r2SCAN+rVV10 predicts that a free-standing ZrO$_{2}$ slab (parent phase: polar orthorhombic Pca21, orientation: (111), cation layers: 5) (polar axis [001], coverage of 1 H$_{2}$O per 46 Å² on each face, with 1 H⁺ per 46 Å² shifted from the positive face to the negative face) (remark: not checked against measurements) has a polar displacement in the film's middle as a share of the bulk's (along the bulk's direction) of 103 %, a polar displacement of the cations relative to the anions in the film's middle (in-plane magnitude) of 0.236 Å and a polar displacement of the cations relative to the anions in the film's middle (toward the positive face) of 0.181 Å.
r2SCAN+rVV10 gives a free-standing HfO$_{2}$ slab (parent phase: polar orthorhombic Pca21, orientation: (101), cation layers: 8) (top and bottom surfaces each with 3 NH replacing oxygen per 36 Å² cell, polar direction c) (remark: not checked against measurements; it may have no barrier to the lower form; only metastable) a polar displacement in the film's middle as a share of the bulk's (along the bulk's direction) of 48 %, a polar displacement of the cations relative to the anions in the film's middle (in-plane magnitude) of 0.148 Å and a polar displacement of the cations relative to the anions in the film's middle (toward the positive face) of 0.054 Å.
r2SCAN+rVV10 gives a free-standing Hf$_{0.5}$Zr$_{0.5}$O$_{2}$ slab (parent phase: polar orthorhombic Pca21, orientation: (110), cation layers: 8) (c as the polar axis, Hf and Zr alternating plane by plane, 3 O removed from each face of the 37 Å² slab cell with 2 F added for each one) (remark: not checked against measurements; it may have no barrier to the lower form; only metastable) a polar displacement in the film's middle as a share of the bulk's (along the bulk's direction) of 88 %, a polar displacement of the cations relative to the anions in the film's middle (in-plane magnitude) of 0.255 Å and a polar displacement of the cations relative to the anions in the film's middle (out-of-plane magnitude) of 0.000 Å.